First-principles data

fcc Rh Σ9 (114)[11̄0] symmetrical tilt grain boundary with N impurity, solute concentration at the boundary of 1 atom/1.23 nm² / DFT (PBEsol) (remark: the same calculation in r2SCAN missed its lab check) / solute trapping energy at the most stable trap site relative to an interstitial site in bulk Rh, negative if trapped -1.08 eV